Computed values

HfTiNbRh in P4mm; r2SCAN; ΔE_f -0.44 eV atom⁻¹